DD-PBE0 on HSE06 geometries predicts that a fluorine–hydrogen defect pair (F(O)–H(i)) in α-quartz SiO2 [P3221, no. 154] (charge -1, spin 1/2, about C1 symmetry, nucleus: O with 2 Si at 1.59 to 1.71 Å, 3.02 Å from the atom with the most spin) (remark: this charge is never the stable one) has a ¹⁷O Fermi contact term of -9.83 MHz, an anisotropic part b of the ¹⁷O hyperfine interaction (A∥ = a_iso + 2b) of -3.18 MHz, an oxygen-17 quadrupole coupling constant (QCC) of -5.73 MHz and a Voronoi atomic spin population ρ of 0.027 electrons.